Computed values

PBEsol + Boltzmann transport with a constant mean free path predicts that HfOs2 in P6_3/mmc, hexagonal (r2SCAN-relaxed structure) (remark: the same calculation in r2SCAN missed its lab check) has a low-field Hall coefficient R0 for H ∥ a at T = 295 K of 0.495 ×10⁻¹⁰ m³/C, an ordinary weak-field Hall coefficient at 295 K with the field along the c axis (negative for electron-like carriers) of -2.80 ×10⁻¹⁰ m³/C and a directional mean of the ordinary Hall coefficient for ωcτ ≪ 1 at 295 K (RH < 0 for electrons) of -0.602 ×10⁻¹⁰ m³/C.

HSE06 on r2SCAN geometries predicts that Sn substituting for Ga at a c-type threading screw dislocation (TSD) in GaN in P6_3mc, hexagonal (Burgers vector b = [0001], ξ ∥ [0001], most stable core structure found, defect spacing of 10.4 Å along the dislocation line) (remark: the same calculation in r2SCAN missed its lab check in Si) has a dislocation binding energy of the defect with charge +1, positive if attractive of 0.50 eV.

DFT-HSE06 predicts that Lu3Cu4Si4 in Immm (r2SCAN structure, axes a < b < c) has a Sharvin conductance per unit area through the (111) plane of 0.309 ×10¹⁵ S/m².

PBEsol ΔSCF on r2SCAN+rVV10 geometries predicts that a C atom (in C2H5; bonded to 3 H and C; one of 2 alike) of reacted GaEt3 (split into C2H5Ga (on Ir and O), C2H5 (on O) and C2H5 (on Ir)) on p(2×2)-O/Ir(111) (0.25 ML, fcc hollow) (surface coverage 0.98 nm⁻²) (remark: not checked against measurements; other products may be lower) has a C 1s core-level shift vs. C bonded to 3 H and C in gaseous TEGa (adsorbate-free surface work function added) of -1.09 eV.

ωB97M-V/SMD//B3LYP-D4 predicts that the transition state in the aqueous cleavage of the Si-Si bond of SiH2(SiH3)-SiH3 (a cluster model of silicon) by acid hydrolysis with H3O⁺ (3 further explicit waters, etchant at 1 mol/L, direct path with no adduct; at this point: Si-O forms, Si-Si breaks and 2 H transfers) has a Si–Si(leaving group) Wiberg bond index of 0.30, an intrinsic atomic orbital (IAO) charge on the Si center of 0.66 e, a leaving-silicon IAO charge of 0.05 e and a Si-O WBO (bond being formed) of 0.46.

RPBE//rev-vdW-DF2 gives the reaction Mo((CH3)3CN)2(N(CH3)2)2* → Mo(CH3C(CH2)(CH3)N)((CH3)3CN)(N(CH3)2)2* + H* on Mo(110) precovered with 3.4 C2H5 per nm² (supercell area of 1.75 nm²) (remark: the layer rearranges into a higher form than its reference, and a lower one may exist; the reactant is unbound in this method, so this means little) an intrinsic activation energy of the surface step, from the adsorbed reactant of 0.98 eV.

B2GP-PLYP-D3(BJ)//ωB97X-D3(BJ) predicts that the gas-phase dissociative electron attachment e⁻ + MoO2Cl(NEt2) → MoO2Cl⁻ + NEt2 (remark: not checked against measurements; a ground state's spin is unsure) has a thermodynamic threshold energy at 0 K of 1.66 eV.

HSE06 on r2SCAN geometries gives an In atom (bonded to 6 O; 3.71 Å from the defect) at interstitial H (charge -1; as a hydroxyl; nearest metals Ga at 2.4 Å, In at 2.5 Å, In at 2.8 Å, Ga at 2.9 Å and Ga at 3.0 Å) in amorphous In-Ga-O with In:Ga = 1:2 (remark: such values missed their lab check, which had only other elements; a learned potential made the glass; it may ionize in a larger cell; metals trap two of the electrons, and in HSE06 such forms are almost never as stable as charge +1) a ¹¹⁵In quadrupolar coupling constant C_Q of 172 MHz.

r2SCAN-D4//ωB97X-D3(BJ) predicts that the gas-phase dissociative ionization e⁻ + SnCl(NH2)2 → Sn(NH2)2 + Cl⁺ + 2 e⁻ (remark: not checked against measurements) has a thermodynamic threshold energy at 0 K of 15.31 eV.

DFT-r2SCAN gives the complex formed by the C vacancy and an interstitial H atom (V_C–H_i) in beta-SiC (ground-state structure at each charge state q) (remark: not checked against measurements) a lowest principal value of the force dipole tensor at defect charge q = +1, Fermi level at the top of the valence band (positive when it dilates the crystal) of -6.8 eV, an intermediate principal value of the force dipole tensor (elastic dipole, positive for dilation of the crystal) in the +1 charge state, EF at the valence band top of -0.6 eV and a largest elastic dipole eigenvalue at charge +1, Fermi energy at the valence-band maximum (positive if the lattice expands) of 12.8 eV.

harmonic transition-state theory on rev-vdW-DF2 gives the reaction Al(CH3)Cl* → Al(CH3)* + Cl* on Rh(211) (remark: this method missed its lab check on barriers) a base-10 logarithm of the forward reaction rate constant in s⁻¹ at 200 °C of 11.1, a base-10 logarithm of the forward reaction rate constant in s⁻¹ at 300 °C of 11.4, a base-10 logarithm of the forward reaction rate constant in s⁻¹ at 400 °C of 11.5 and a log10 of the reverse rate constant in s⁻¹ at 300 °C, per site at unit coverages of 6.0.

B2GP-PLYP-D3(BJ)//ωB97X-D3(BJ) gives dissociative ionization of gaseous HfBr by electron impact to give Hf + Br⁺ + 2 e⁻ (remark: not checked against measurements; includes a large, rough spin-orbit shift; spin-contaminated; an atom's spin-orbit lowering may be too small) a thermodynamic threshold energy at 0 K of 16.07 eV.

PBE0-D3(BJ)//ωB97X-D3(BJ) predicts that the CBr2 + H⁻ channel of DEA to gaseous CHBr2 (remark: not checked against measurements) has a thermodynamic threshold energy at 0 K of 3.24 eV.

LAK + Boltzmann transport with a constant relaxation time predicts that Mg2Tl in P-62m, hexagonal (r2SCAN-relaxed structure) (remark: the same calculation in r2SCAN missed its lab check on Hall coefficients for a constant mean free path; a component's sign depends on the scattering that is assumed) has a low-field Hall coefficient R0 for H ∥ a at T = 295 K of 1.24 ×10⁻¹⁰ m³/C, an ordinary weak-field Hall coefficient at 295 K with the field along the c axis (negative for electron-like carriers) of 0.779 ×10⁻¹⁰ m³/C and a directional mean of the ordinary Hall coefficient for ωcτ ≪ 1 at 295 K (RH < 0 for electrons) of 1.08 ×10⁻¹⁰ m³/C.

r2SCAN+rVV10 predicts that the band of the Si-O stretch of OH bonded to Si (mixed with the motion of the slab's own bonds; one mode per cell) at the reacting site after the step O-H* + SiMe3Cl → O-SiMe2Cl* + CH4 on α-cristobalite SiO2(101) with 4.9 single silanols per nm² (1.6 nm² cell) (remark: such values missed their lab check in r2SCAN+rVV10; the product may have lower forms) has an ω_harm of 969 cm⁻¹ and a harmonic frequency with H replaced by D of 944 cm⁻¹.

DFT-r2SCAN gives a Ga atom (bonded to 4 O; 3.95 Å from the defect) at an O vacancy (charge +2; the missing O was bonded to 2 In and 2 Zn; nearest metals In at 2.2 Å, Zn at 2.2 Å, Zn at 2.2 Å, In at 2.3 Å and Zn at 3.6 Å) in non-crystalline In–Ga–Zn oxide with [In]:[Ga]:[Zn] = 5:1:6 (remark: not checked against measurements; a learned potential made the glass; includes a lasting rearrangement of the glass; without the cell's charged background, about 0.2 eV higher per unit of positive charge; with the core hole its sign may differ) a ΔEB(Ga 1s, initial state) with respect to the pristine-film Ga average of -0.05 eV and an initial-state chemical shift of the Ga 1s XPS binding energy from the same atom's defect-free value of 0.10 eV.

detailed balance with unit sticking on RPBE//rev-vdW-DF2 predicts that CH3 adsorbed on Ni-terminated δ-Ni2Si(100) (axes b < a < c) (remark: the same calculation in rev-vdW-DF2 missed its lab check on binding energies) has a lg(k_des/s⁻¹) at T = 200 °C of 0.4, a lg(k_des/s⁻¹) at T = 300 °C of 3.2 and a lg(k_des/s⁻¹) at T = 400 °C of 5.2.

r2SCAN+rVV10 gives Mg+Zr co-substituted rocksalt AlN (cation-site fractions: 16.7% Mg, 16.7% Zr) (fully relaxed, single Al32Mg8Zr8N48 SQS) a volume per cation of 18.63 Å3.

ωB97M-V//ωB97X-D3(BJ) predicts that the gas-phase dissociation Ge(OMe)3⁺ → Ge(OMe)2 + OCH3⁺ (rearranged) (remark: not checked against measurements) has a 0 K dissociation energy of 1.48 eV.

HSE06-D3(BJ)//r2SCAN+rVV10 gives the reaction H2O(g) → OH* + H* (dissociative adsorption; OH goes to the Si atom and H to the Ge atom) at the two atoms of one dimer (bare Si and bare Ge) on Si(001)-(2×1):H surface, apart from the reacting sites (2.36 nm² supercell) (remark: not checked against measurements) an adsorption energy prior to reaction, negative for binding of -0.75 eV and a reaction energy relative to the separated reactants of -2.29 eV.

scalar-relativistic r2SCAN gives an isolated pair of neutral Mg and Zr atoms (lowest electronic state found, positive if the Zr end is positive) a dipole moment at R = 1.1 Å of 2.47 D, a dipole moment at R = 1.2 Å of 2.45 D, a dipole moment at R = 1.3 Å of 2.59 D, a dipole moment at R = 1.4 Å of 2.75 D, a dipole moment at R = 1.5 Å of 2.87 D and a dipole moment at R = 1.6 Å of 2.37 D.

r2SCAN+rVV10 predicts that the reaction P (second layer) + Si (top layer) → P (top layer) + Si (second layer) (direct exchange between the top two layers; the two bonded atoms swap places directly, with no adatom or vacancy to help) on clean Si(001)-2×1, strained by −3.0% in its plane (2.22 nm² cell) has a zero-point correction to the activation barrier of -0.04 eV and a ZPE correction to the reaction energy of 0.01 eV.

DFT-r2SCAN gives CeO2 in Fm-3m, cubic (cubic fluorite phase, [111] tensile loading, zero lateral and shear stresses) a separation of the cerium–oxygen neighbours most extended by the load at 0% applied tensile strain of 2.356 Å, a separation of the cerium–oxygen neighbours most extended by the load at 1% applied tensile strain of 2.378 Å, a separation of the cerium–oxygen neighbours most extended by the load at 2.5% applied tensile strain of 2.412 Å, a separation of the cerium–oxygen neighbours most extended by the load at 5% applied tensile strain of 2.472 Å, a separation of the cerium–oxygen neighbours most extended by the load at 7.5% applied tensile strain of 2.535 Å and a separation of the cerium–oxygen neighbours most extended by the load at 10% applied tensile strain of 2.601 Å.

r2SCAN+rVV10 gives free-standing 2H-WS2 monolayer with As at the S site (remark: a lower bound, as the guest's own compounds aren't counted; not checked against measurements) a defect formation energy in the neutral charge state, W-rich limit, elemental solid As reference of 1.10 eV and a defect formation energy in the neutral charge state, S-rich limit, elemental solid As reference of 2.37 eV.

DFT-r2SCAN predicts that an interstitial Mg atom (Mg_i) in cubic SrTiO3 has a net atomic charge of Mg from Bader analysis, defect charge state +2 of 1.71 e.

CCSD(T)//ωB97X-D3(BJ) gives the reaction Rh(PF3)(g) → Rh(g) + PF3(g) (remark: not checked against measurements; a ground state's spin is unsure; an atom's spin-orbit lowering may be too small) a BDE at 0 K of 2.24 eV.

ωB97X-D3(BJ) gives the gas-phase oxidative addition Ru(CH2CHCHCH2)(CO)2 + HCl → RuH(CH2CHCHCH2)Cl(CO)2 (remark: a species has a lower, rearranged form; the path may end in a higher isomer of the product) an internuclear distance R(Cl-H) of the ruptured bond in the reaction product of 4.00 Å, a Mayer bond order of the broken Cl-H bond in the product of 0.03, a newly formed Ru–Cl bond distance in the product of 2.46 Å, a Mayer's bond order for the new ruthenium-chlorine bond in the reaction product of 0.81, a newly formed Ru–H bond distance in the product of 1.59 Å and a Mayer's bond order for the new ruthenium-hydrogen bond in the reaction product of 0.79.

RPBE gives CdTe in F-43m (in tension along [100], other stresses relaxed) (remark: past the first instability in r2SCAN) a tensile stress (true) at 32.5% extension of 8.99 GPa, a tensile stress (true) at 35% extension of 9.45 GPa, a tensile stress (true) at 37.5% extension of 9.83 GPa, a tensile stress (true) at 40% extension of 10.1 GPa, a tensile stress (true) at 42.5% extension of 10.2 GPa and a tensile stress (true) at 45% extension of 10.2 GPa.

r2SCAN on r2SCAN+rVV10 geometries predicts that one CO molecule in methyl-terminated OSG (SiCOH) with Me/Si ≈ 0.33 (Si30C10O55H30 cell) (remark: not checked against measurements; the glass is a bond-switching model; in some cells the gas only turns or shifts at the saddle, or the top is approximate, as no saddle converged, or a lower site may be missing, or a lower path may be missing) has an activation energy for diffusion, from the most stable site to the top of the easiest path through the glass (median of 5 cells) of 0.72 eV.

DFT-PBEsol predicts that polar orthorhombic (Pca21) ZrO2 with Al on 12.5% of the cation sites and Ta on 12.5% of the cation sites (stress-free, one quasi-random Zr24Al4Ta4O64 cell, uniform polarization reversal with the polar and spacer layers swapping roles) (remark: not checked against measurements) has a ferroelectric switching barrier of 29.0 meV per formula unit, an E_reversed − E_initial (dopants fixed in place) of 5.3 meV per formula unit and a ½ΔP on switching, c-axis component of 37.8 μC cm⁻².

transition-state theory on r2SCAN+rVV10 predicts that a single Ni adatom on monolayer MoS2 under 1.5% of biaxial tension (remark: this method missed its lab check on barriers) has a hopping rate per path in the easiest direction at 25 °C of 0.013 s⁻¹, a hopping rate per path in the easiest direction at 100 °C of 11 s⁻¹, a hopping rate per path in the easiest direction at 250 °C of 24000 s⁻¹ and a hopping rate per path in the easiest direction at 400 °C of 1.7e+06 s⁻¹.

transition-state theory on rev-vdW-DF2//r2SCAN+rVV10 gives the reaction SiH4(g) → SiH3* + H* (dissociative adsorption) at facing atoms of two dimer rows (bare Si and bare Si) on clean Si(001)-(2×1) (2.36 nm² supercell) (remark: r2SCAN+rVV10 missed its lab check on barriers; a state with two lone dangling bonds may have a lower, spin-polarized form) a log10 of the reaction rate per free site in s⁻¹ from the gas at 1 Torr and 400 °C of 4.5, a log10 of the reaction rate per free site in s⁻¹ from the gas at 1 Torr and 600 °C of 4.1, a log10 of the reaction rate per free site in s⁻¹ from the gas at 1 Torr and 800 °C of 3.9, a log10 of the reaction rate per free site in s⁻¹ from the gas at 1 Torr and 1000 °C of 3.8, a base-10 logarithm of the rate constant (s⁻¹) at 400 °C, with the adsorbed state as the initial state of 11.6 and a base-10 logarithm of the rate constant (s⁻¹) at 600 °C, with the adsorbed state as the initial state of 11.7.